First-principles data

Mg₄Rh₅Ir (P4/mmm) was studied in r2SCAN, where its mean Mg Bader volume equals 5.1 Å³, its mean Rh Bader volume equals 21.9 Å³ and its mean Ir Bader volume equals 16.4 Å³.

KNaPo5 (Cm) was studied in r2SCAN+rVV10, where its mean K Bader volume equals 22.6 Å³, its mean Na Bader volume equals 12.4 Å³ and its mean Po Bader volume equals 46.5 Å³.

SrRhGa (Pnma) was studied in r2SCAN, where its mean Sr Bader volume equals 18.4 Å³, its mean Rh Bader volume equals 25.6 Å³ and its mean Ga Bader volume equals 19.6 Å³.

Na₂PbNpS₄ (P2/m) was studied in r2SCAN, where its mean Na Bader volume equals 9.8 Å³, its mean Pb Bader volume equals 24.1 Å³, its mean Np Bader volume equals 19.5 Å³ and its mean S Bader volume equals 32.7 Å³.

Sc₂CrRu₃ (P6₃/mmc) was studied in r2SCAN, where its mean Sc Bader volume equals 10.8 Å³, its mean Cr Bader volume equals 13.0 Å³ and its mean Ru Bader volume equals 20.5 Å³.

ZrCuGa (P63/mmc) was studied in r2SCAN, where its mean Zr Bader volume equals 14.9 Å³, its mean Cu Bader volume equals 16.2 Å³ and its mean Ga Bader volume equals 18.3 Å³.

C₂O₃F₆ (P1̄) was studied in r2SCAN+rVV10, where its mean C Bader volume equals 1.9 Å³, its mean O Bader volume equals 12.1 Å³ and its mean F Bader volume equals 14.5 Å³.

Within r2SCAN, Ba2PdCuAl4 (Amm2) is found to have a mean Ba Bader volume of 29.4 Å³, a mean Pd Bader volume of 33.2 Å³, a mean Cu Bader volume of 26.4 Å³ and a mean Al Bader volume of 18.9 Å³.

Within r2SCAN, CaAgAu2Ga2 (P-3m1) is found to have a mean Ca Bader volume of 14.0 Å³, a mean Ag Bader volume of 17.5 Å³, a mean Au Bader volume of 26.2 Å³ and a mean Ga Bader volume of 16.9 Å³.

Cs2WBrF6 (C2/m) was studied in r2SCAN+U, where its mean Cs Bader volume equals 37.5 Å³, its mean W Bader volume equals 9.4 Å³, its mean Br Bader volume equals 47.3 Å³ and its mean F Bader volume equals 16.6 Å³.

Within r2SCAN+rVV10, C₁₁H₁₃N₅O₅ (P1) is found to have a mean C Bader volume of 6.5 Å³, a mean H Bader volume of 4.4 Å³, a mean O Bader volume of 15.9 Å³ and a mean N Bader volume of 14.1 Å³.

Within r2SCAN, LiBa2Pb6 (Fm-3m) is found to have a mean Li Bader volume of 4.1 Å³, a mean Ba Bader volume of 29.6 Å³ and a mean Pb Bader volume of 38.0 Å³.